Within ωB97X-D3(BJ), gaseous P(NEt2)2(OH)⁺ (doublet, cation of: bis(diethylamino)(hydroxy)phosphine) is found to have a highest Hirshfeld spin population on one diethylamido ligand of 0.34 and an unpaired spin population on the hydroxyl ligand from Hirshfeld analysis of 0.09.